Calculated properties

r2SCAN run on Hf2FeCu (110) (space group Fm-3m, cubic), 8.9 Å slab finished: work function = 4.10 eV
WC run on CaNi2P4 (010) (space group Fddd, orthorhombic), 11.5 Å slab finished: work function = 3.68 eV